First-principles data

rVV10 predicts that intermetallic UFe8Al4 in I4/mmm (remark: doubtful) has an average DOS within approximately ±0.4 eV of the Fermi level of 1.071 states/eV per atom, a spin polarization around the Fermi energy of -12.93 % and a maximum atom-resolved spin moment of 1.688 μ_B.
SCAN+rVV10 predicts that neutral B_{i} in intermetallic V2Al in I4/mmm (27-atom cell) has an average DOS within approximately ±0.4 eV of the Fermi level of 0.805 states/eV per atom.
DFT (PBEsol) gives Sn_{Mn} (next to 6 Te and 1 Ti) in Mn2TiCrTe6 (manganese titanium chromium telluride) in R3 (1 in 8) an average DOS within approximately ±0.4 eV of the Fermi level of 0.657 states/eV per atom, a spin polarization around the Fermi energy of 1.36 %, a cell spin magnetic moment of 6.153 μ_B and a maximum atom-resolved spin moment of 3.481 μ_B.
HSE03 gives Sc6As2Se3S in C2 an average DOS within approximately ±0.4 eV of the Fermi level of 0.391 states/eV per atom and an E_mix (ref. Sc3AsSe2 and Sc3AsS2, both Immm) of 0.664 meV per atom.